Computed values

Calculations on monoclinic Cu2(PO4)F (No. 15) with r²SCAN, with a whole hole yield an absorption cross-section at the first O K-edge peak with a full core hole of 0.211 Mb, a position of the lowest-energy peak in the oxygen K-edge X-ray absorption spectrum calculated with a full 1s core hole of 530.69 eV, a first inflection point of the O K-edge with a full core hole of 530.2 eV and a position of the oxygen K-edge absorption maximum in the full core-hole (FCH) approximation of 537.2 eV.
Calculations on BaPd3Sn (Imma) with DFT (r2SCAN) yield a volume of 24.1 Å^3/atom.